Simulation summary

When FeMn3B3C (Pm, no. 6) (+2.4% (001) biaxial strain) is calculated with PBEsol, the magnetic moment per atom is 0.77 Bohr magnetons per atom. When ZnLu2Ge2 (Immm, no. 71) is calculated with MACE-MPA-0 (machine-learned potential), the G_H is 49.80 GPa, the Hill Young's modulus E_H is 124.9 GPa, the ν_H is 0.254, the longitudinal wave speed c_L in a polycrystal is 4.043 km/s, the polycrystalline transverse sound velocity is 2.323 km/s and the elastic-constant Debye temperature T_D is 282.1 K. When Pt2Pu2Ge (P4/mbm, no. 127) is calculated with PET-OMat-S (machine-learned potential) (remark: not the ground state; without LO-TO splitting), the ω_max(Γ) is 151 cm^-1. When CuSi (P6_3/mmc, no. 194) is calculated with PBEsol+D3(BJ) (remark: doubtful), the density of states within about 0.2 eV of the Fermi energy is 0.371 states/eV per atom.